LaRuCoSi2 in I-4m2 by TPSS (remark: doubtful: it includes the strain energy of another functional's geometry) → ΔEf -0.78 eV per atom
HfZr4C4P in I4/mmm by r2SCAN → length of lattice vector a 3.427 Å, c-axis length 23.98 Å, calculated density 7.339 g/cm3, ⟨dNN⟩ 2.325 Å
ZnGaSbS in R3m by HLE16 → directional harmonic mean hole mass ⟨1/mh*⟩⁻¹ 0.182 m_e
Ba2SrFeO6 in I4/m by r2SCAN+SOC → average DOS within approximately ±0.2 eV of the Fermi level 0.469 states/eV per atom, max. atomic spin moment ms 2.478 μB, magnitude of the largest atomic orbital magnetic moment 0.004 μB